Q: What does DFT (r2SCAN) give for the α-HGaO2(010) surface (#62) (7.4 Å thick layer)?
A: The EA is 3.69 eV.

Q: What does hybrid DFT (HSE06) give for B substituting for Ga (site 2 of 2) in Ga4AlN5 (Imm2) (12.5% B)?
A: The calculated maximum bandgap in the neighbourhood of the Fermi energy is 3.717 eV and the calculated occupied-unoccupied gap is 3.717 eV.
As measured, Al0.2Ga0.8N (alloy, P63mc) has an optical gap of 3.88 eV (film, 298 K, n-type, on sapphire, transmission cut-off near 320 nm, optical transmission).

Task: estimate the DFT (r2SCAN) result for Zr substituting for Yb (20-fold site) in YbCuAl2 (C2/m) (1 in 9) (remark: doubtful: two programs disagree under PBEsol).
Answer: near-Fermi-level density of states (DOS, window half-width ≈ 0.4 eV) 2.262 states/eV per atom

Task: estimate the DFT (PBEsol) result for SnHgSr (#36).
Answer: near-Fermi-level density of states (DOS, window half-width ≈ 0.4 eV) 0.176 states/eV per atom

Task: estimate the DFT (r2SCAN) result for Zn substituting for W in W2B (I4/mcm) (1 in 16).
Answer: substitution energy E_sub 1.41 eV

Task: estimate the hybrid DFT (HSE06) result for Ba4Sn3Ge9 (Cm).
Answer: near-Fermi-level density of states (DOS, window half-width ≈ 0.4 eV) 0.361 states/eV per atom

Q: What does TPSSh give for LiNbO3-type ZnTiO3 (R3c)?
A: The calculated maximum bandgap in the neighbourhood of the Fermi energy is 4.004 eV and the calculated occupied-unoccupied gap is 4.004 eV.
Measurements on ZnTiO3 (R-3) find a band gap of 3.1 eV.

Q: What does PET-OMat-S+D3(BJ) (machine-learned potential) give for a 2D form of ZrF4 (zirconium tetrafluoride) (#68) (layer count 1)?
A: The energy of cleavage is 0.25 J m-2.